Within HSE06, a Co-for-Sb substitution in stibnite diantimony trisulfide (on the 4c site with 5 S neighbours at a mean 2.70 Å) (remark: this charge state isn't settled) is found to have a nearest-neighbor Co-S distance (charge state -4) of 2.38 Å and a displacement of Co from the lattice site in charge state -4 of 0.39 Å.